We ran ωB97M(2) with measured sublimation enthalpies on solid molybdenum formation via MoF₅(g) + 5/4 CH₃OH(g) → Mo(s) + 5/4 CO(g) + 5 HF(g) (remark: the same calculation in ωB97M-V missed its lab check) and found that its reaction enthalpy at 298 K is 0.79 eV.
When the reaction Ru(dmpd)2(g) + 7 HCHO(g) → Ru(s) + 7 C2H2(g) + 7 CO(g) + 11 H2(g) (dmpd: 2,4-dimethylpentadienyl) is calculated with CCSD(T) with measured sublimation enthalpies, the reaction enthalpy at 298 K is 15.14 eV.